InGeTe3 (#162) / r²SCAN+rVV10 / modulus of rigidity (G) 15 GPa / elastic modulus 39 GPa
CuSbSe (#60) / r2SCAN / modulus of rigidity (G) 24 GPa / elastic modulus 63.5 GPa
alpha-GaO(OH) / r2SCAN / modulus of rigidity (G) 83 GPa / elastic modulus 207 GPa
Cr5S8 (#12) / PBEsol+DMFT at 600 K with a fixed double counting / DMFT magnetic-ion character of the band-edge states (lesser of the two edge values, 0 if there is no gap or a broad band defines it) 0.00 % / average long-lived magnetic moment of the Cr atoms from DMFT 2.86 μB
Mn2Ni (#62) / PBEsol+DMFT at 600 K with a fixed double counting / DMFT magnetic-ion character of the band-edge states (lesser of the two edge values, 0 if there is no gap or a broad band defines it) 0.00 %
xanthiosite (Ni3(AsO4)2) / r²SCAN+U / ρ 5.35 g/cm^3 / energy above the lowest-energy combination of other phases -23 meV per atom [measured: density = 5.388 g/cm³ (xanthiosite, calculated from X-ray cell)]
Zr5Sn3B (11-20) (#193) / r²SCAN+rVV10 / surface energy γ 1.80 J/m²
1T-CrSe2 / r²SCAN+rVV10 / highest magnetic moment on any atom 2.65 μB / spontaneous magnetization 0.44 T / Fermi-level spin polarization magnitude 53 % / E(lowest non-FM order) − E(FM) 10 meV per magnetic atom
Cs3OBr (Pm-3m) / r2SCAN / modulus of rigidity (G) 9 GPa / elastic modulus 23 GPa
Fe3NiP2 (Pmc21), (010) surface / r2SCAN / surface energy γ 1.42 J/m²
Sr6P3N (#148) / r2SCAN / modulus of rigidity (G) 14 GPa / elastic modulus 37 GPa
HgCd4S5 (#82) / r²SCAN+rVV10 / calculated band gap 1.14 eV
Mn3V2Si3O12 garnet / r²SCAN+U (remark: not an altermagnet) / degree of spin polarisation of a current flowing in the best direction 0.00 % / maximum altermagnetic splitting ΔE_max 0.00 eV / average AM spin splitting 0.000 eV
fluorite NpO2 / r2SCAN / highest magnetic moment on any atom 2.69 μB / spontaneous magnetization 0.87 T / E(lowest non-FM order) − E(FM) 12 meV per magnetic atom
Pd2MnSn (Fm-3m), (110) surface / r2SCAN / surface energy γ 1.11 J/m²
CaSbO2I (#63) / r²SCAN+rVV10 / modulus of rigidity (G) 29 GPa / elastic modulus 74 GPa
Mn6FeZnN2 (#123) / r²SCAN with spin-orbit coupling, self-consistent / MAE per unit volume K in r2SCAN with self-consistent spin-orbit coupling -0.50 MJ/m³ / MAE per magnetic atom (r2SCAN, self-consistent) -0.055 meV
wurtzite InP / r2SCAN / modulus of rigidity (G) 34 GPa / elastic modulus 87 GPa [measured: InP (F-43m): shear modulus = 34 GPa, Young's modulus = 89 GPa]
SrNb2O6 (31-1) (#15) / r2SCAN / surface energy γ 0.72 J/m²
Ba5Sb2O2 (#123) / HSE06 / calculated minimum direct energy gap 0.87 eV
TiRuO4 (#65) / r2SCAN / ρ 5.59 g/cm^3 / energy above the lowest-energy combination of other phases 62 meV per atom / cohesive energy of the solid 5.92 eV atom⁻¹ / density of states at the Fermi energy 0.10 per eV per atom
AsS5Br (#1) / a photovoltaic cell's simulation (drift-diffusion, with HSE06's gap and AMSET on r²SCAN's bands) / power conversion efficiency under 405 nm laser illumination 0.00 %
ZrSe2Cl2 (#12) / r²SCAN+rVV10 / ρ 4.28 g/cm^3 / energy above the lowest-energy combination of other phases -9 meV per atom / cohesive energy of the solid 4.39 eV atom⁻¹
YSc2N3 (#164) / r²SCAN+rVV10 / ΔHf -2.13 eV atom⁻¹